Calculated properties

VCrS4 in P2221, #17, 2:2 superlattice by DFT (PBE) => V/N 25.1 Å3/atom
SnPbGe2P2As2 in Cm, #8, 2:2 superlattice by PET-OMat-S (machine-learned potential) => V/N 22.5 Å3/atom